Q: What does GFN1-xTB (tight binding) give for SnGa8GeO16 (space group P-1, triclinic) (biaxially strained by -1% in the (010) plane)?
A: The E(ε) − E(0) is 1.283 meV atom⁻¹ and the mean in-plane stress σ_∥ (positive = tensile) is -1.882 GPa.

Task: estimate the PET-OMat-S (machine-learned potential) result for Al2Mg2Sr (space group Cm, monoclinic).
Answer: mean atomic volume 26 Å3/atom

Q: What does DFT (PBE) give for Fe3Ni3P4Cl4 (space group Imm2) (remark: not the ground state)?
A: The lattice parameter along the a axis is 6.353 angstrom, the lattice parameter b is 6.358 angstrom, the lattice constant c is 11.07 angstrom, the calculated density is 4.527 g cm⁻³ and the avg. NN distance r_NN is 2.226 angstrom.

Q: What does DFT (PBE) give for BaBPF10 (space group P-62m, hexagonal) (biaxially strained by +1% in the (0001) plane)?
A: The strain perpendicular to the (0001) plane is -1.200 %.

Q: What does DFT (PBEsol) give for cubic perovskite BTO (biaxially strained by +3% in the (001) plane, cell otherwise fixed) (remark: doubtful)?
A: The direction-averaged hole mass m_h (harmonic mean) is 1.191 mₑ.

Q: What does PBE+U give for Ba2SrNi2O5 (space group Immm)?
A: The lattice parameter along the a axis is 3.629 angstrom, the lattice parameter b is 4.207 angstrom and the lattice constant c is 21.09 angstrom.

Q: What does DFT (r2SCAN) give for MnBa2OF6 (space group Cc, monoclinic)?
A: The magnetic moment is 0.3 Bohr magnetons per atom.

Q: What does DFT (PBE) give for SiGe (space group Fm-3m)?
A: The mean atomic volume is 18 Å3/atom.

Task: estimate the WC result for CuAu-ordered Ga0.5Al0.5N (space group P-4m2, tetragonal) ([110], [001] shear strain component = +1.5%).
Answer: calculated min. direct gap 2.794 eV

Q: What does DFT (LDA) give for an atomically thin sheet of MoWNb2S6Se2 (ε_biax = +0.75% in plane)?
A: The DOS near E_F (about ±0.2 eV) is 0.507 states/eV per atom.

Task: estimate the DFT (PBEsol) result for Hf3Ge2 (space group P4/mbm, tetragonal) (ε_[110] = +1.2%, uniaxial).
Answer: mean atomic volume 18 Å3/atom

Q: What does r2SCAN+rVV10 give for NbTaNa2O6 (space group P4/mmm, tetragonal) (remark: doubtful: it includes the strain energy of another functional's geometry)?
A: The E_f is -2.9 eV atom⁻¹.